DD-RSH-CAM predicts that Br at the O position in α-NbO₂ (#88) (Wyckoff position 16f, coordinated by 3 Nb at 2.04 Å on average) has a minimum Br–Nb interatomic distance in charge state +1 of 2.48 Å, a displacement of Br from the lattice site in charge state +1 of 0.09 Å, a minimum Br–Nb interatomic distance in charge state 0 of 2.48 Å and a displacement of Br from the lattice site in charge state 0 of 0.11 Å.